Simulation summary

pyrochlore bismuth pyrostannate (#227), uniaxial [110] strain of +2%, laterally clamped by PBEsol → computed band-gap energy 2.6 eV; vs experiment: unstrained Bi2Sn2O7 (phase not stated): optical gap 2.79 eV (powder, direct-transition Tauc plot, UV-vis diffuse reflectance)
sodium aurate (#63), +2% [010] uniaxial strain by HSE06@PBE → computed band-gap energy 2.9 eV
BiAsOS$_2$ (#129), using the BiSbOS$_2$ cell parameters by HSE06+D3(BJ) → computed band-gap energy 1.0 eV
TaCr$_5$ (#65) by HSE06 → computed band-gap energy 0.0 eV
Al$_3$GaO$_4$ (#5) by HSE06 → computed band-gap energy 3.3 eV
Ca2CoAu3 (C2/m) by PBEsol+DMFT → computed band-gap energy 0.0 eV
Sn$_2$Si$_4$GeC (#6) by HSE06 → computed band-gap energy 0.0 eV
ZnPbSn$_2$O$_6$ (#146) by HSE06@PBE → computed band-gap energy 1.9 eV
Sr$_2$LuBiO$_6$ (#12), biaxial ε$_∥$ = +0.8%, (010) plane by PBEsol → computed band-gap energy 1.7 eV
GeSeTe, 2D sheet, biaxial strain ε$_∥$ = -0.5% by SOGGA → computed band-gap energy 0.0 eV
C$_{12}$F$_8$N$_4$S$_2$ (#12), under an applied pressure of 1.5 GPa by r2SCAN+D3(BJ) → computed band-gap energy 0.4 eV
vanadium disulfide (#205) by HSE06+D3(BJ) → computed band-gap energy 2.4 eV
B$_4$P$_3$As (#121), uniaxial [001] strain of -3%, laterally clamped by HSE06 → computed band-gap energy 1.4 eV
Sc$_2$Cu$_2$Al$_2$InSn (#65) by PBEsol → computed band-gap energy 0.0 eV
ditantalum boride (#140) by rSCAN → computed band-gap energy 0.0 eV; vs experiment: band gap 0 eV (C16 (Al2Cu type), a metal, no gap)
2H-YCuO$_2$, biaxial ε$_∥$ = -1.5%, (0001) plane by HSE06 → computed band-gap energy 4.0 eV; vs experiment: unstrained YCuO2 (phase not stated): optical gap 3.5 eV
V3Mo4 (R-3) by r2SCAN → computed band-gap energy 0.0 eV
C$_8$H$_{12}$Se$_4$ (#2) by r2SCAN0 → computed band-gap energy 2.9 eV
WNiCoCu (#216), using the WRhCoCu cell parameters by WC → computed band-gap energy 0.0 eV
MnAlSn (#129), AFM ↑↓↑↓ by PBEsol → computed band-gap energy 0.0 eV
orthorhombic cesium lead tribromide (#62) by r2SCAN → computed band-gap energy 3.3 eV
CoPtNi2 (P4/mmm) by LDA → computed band-gap energy 0.0 eV
SrLi$_2$Se$_2$ (#15) by HSE06 → computed band-gap energy 3.7 eV
RbNiO$_6$I (#149), under an applied pressure of 6 GPa by HSE06 → computed band-gap energy 3.4 eV
MoCr5AlGa (Pmm2), +2.4% biaxial strain in the (001) plane by GAM → computed band-gap energy 0.0 eV
Tl$_2$Ni$_3$Se$_4$ (#69), applied [010]–[100] shear of +1.2% by optB88-vdW → computed band-gap energy 0.0 eV
Mg$_4$ZnSeTe$_4$ (#8), +2.25% biaxial strain in (001), no Poisson relaxation by DD-r2SCANH → computed band-gap energy 3.3 eV
Cd$_2$Hg$_3$Te$_5$ (#119) by PBEsol → computed band-gap energy 0.0 eV
K$_2$SnAs$_2$ (#72) by TASK → computed band-gap energy 2.0 eV
KAgHgS$_2$ (#12), biaxial ε$_∥$ = -3%, (010) plane by HSE06 → computed band-gap energy 1.2 eV
CaAgZnSi$_2$ (#22), F222 ordering by HSE06 → computed band-gap energy 0.0 eV
Ni$_7$AuIn$_4$ (#187) by LDA → computed band-gap energy 0.0 eV